Computed values

TM predicts that the (100) surface of Zr2CSi (Pmn21) (8.0 Å film) has a work function of 3.02 eV.
DFT (LDA) predicts that a Zr<sub>2</sub>Si(100) slab (I4/mmm, #139) (3.9 Å film) has a work function of 3.85 eV.
DFT (r2SCAN) predicts that the (100) surface of Zr2PtSi2Ge (Pmn21) (8.1 Å film) has a work function of 4.15 eV.
hybrid DFT (HSE06) predicts that a HfTi<sub>2</sub>Al<sub>4</sub>(101) slab (I4/mmm, #139) (16.6 Å film) has a work function of 4.49 eV.
DFT (r2SCAN) gives a (110) surface slab of TaNbCrRu (about 11 Å thick) a work function of 4.59 eV.
hybrid DFT (HSE06) predicts that a (110) surface slab of MnAu<sub>2</sub>Zn (about 9 Å thick) has a work function of 4.55 eV.
DFT (r2SCAN) predicts that a SrMgAg(100) slab (P4/nmm, #129) (6.8 Å film) has a work function of 2.97 eV.
MS-PBEl gives an IrIn(100) slab (C2/m, #12) (6.5 Å film) (remark: doubtful: the cells may differ in a second way, such as a distortion that only some of them made, so their differences needn't come from the stated change) a work function of 4.00 eV.
DFT (r2SCAN) gives a B2 LiTl(110) slab (7.2 Å film) (remark: doubtful) a work function of 3.73 eV.
SOGGA gives a Pd<sub>5</sub>Ge(110) slab (C2/m, #12) (13.3 Å film) a work function of 5.04 eV.
r2SCAN+rVV10 gives a sheet of HfSTe (P2/m) (2 layers) a work function of 5.06 eV.
hybrid DFT (HSE06) predicts that the (010) surface of Sc3Ir2Co (Cmmm) (13.4 Å film) (remark: doubtful) has a work function of 3.91 eV.